Simulation summary

Within hybrid DFT (HSE06), the (100) surface of HfPt₃Pd₄ (space group Immm, orthorhombic) (9.8 Å thick film) (remark: doubtful: it includes the strain energy of another functional's geometry) is found to have a surface energy of 1.91 J/m².
Within MS-B86bl, a neutral Te vacancy (3-fold site) in TeAs2 (space group P-3m1) (63-atom cell, Te-rich) (remark: doubtful: it includes the strain energy of another functional's geometry) is found to have a formation energy of 1.30 eV.
A sheet of RhMn3Te8 (space group R-3m) (1 layer) was studied in DFT (LDA) (remark: doubtful), where its spin polarisation near the Fermi level equals -32.87 %.
The point defect Sn_Al in Mg₃Zn₈Al (space group R3m, rhombohedral) (1 in every 4 substituted) was studied in hybrid DFT (HSE06) (remark: doubtful), where its density of states within about 0.4 eV of the Fermi level equals 0.227 states/eV per atom.